Within r2SCAN on HSE06 geometries, Fe on Ga's site next to In on Ga's site in wurtzite GaN [P63mc] (charge +1, spin 2, about Cs symmetry, nucleus: Ga with 4 N at 1.94 to 1.98 Å, 3.17 Å from the atom with the most spin, mean of 2 alike) is found to have a ⁶⁹Ga quadrupole coupling constant of 10.7 MHz and a Voronoi spin population of the atom of 0.010 electrons.